First-principles data

WSnF5 (C2/c) by PET-MAD-S 1.6 (machine-learned potential) -> ΔEf -2.11 eV/atom
Ta3Hf2 (C2/m, #12) by hybrid DFT (HSE06) -> N(E) within ~0.2 eV of EF 0.888 states/eV per atom
InPt2SrSb (P2_1/m, #11), (010) facet, 6.8 Å film by r2SCAN+SOC -> N(E) within ~0.2 eV of EF 0.614 states/eV per atom
hafnium disulfide (R-3m, #166), 2D sheet, 2 layers by r2SCAN+D3(BJ) -> cleavage energy 0.34 J/m2
MgLa3Al2 (P-3m1) by DFT (r2SCAN) -> volume 28.8 Å³ per atom
CrC (Cmcm) by DFT (r2SCAN) -> ρ_calc 6.561 g/cm^3, mean nearest-neighbour distance 1.991 Å, avg. distance from C to its 9 NNs 2.141 Å
Ti3NSe (Cmcm, #63), S_Se, 1 in 6 by DFT (LDA) -> N(E) within ~0.4 eV of EF 0.634 states/eV per atom
BaH4O2Br2 (C2/c, #15), neutral V_O, 36-atom cell, from the pure elements by AM05 (remark: doubtful: it includes the strain energy of another functional's geometry) -> energy of formation 3.40 eV
Ni2CaSr7S12 (R32, #155) by PET-OMat-S (machine-learned potential) -> ΔEf -1.51 eV/atom
Rb3CsBr4F4 (Amm2, #38) by LAK (remark: doubtful: it includes the strain energy of another functional's geometry) -> mixing enthalpy with respect to I4/mmm RbBrF and I4/mmm CsBrF 8.333 meV atom⁻¹
InTiHfN (P-3m1, #164) by PET-MAD-S 1.6 (machine-learned potential) -> volume 15.7 Å³ per atom
FeCo4 (I4/m), (100) surface, 9.4 Å film by DFT-PBEsol -> work function Φ 4.77 eV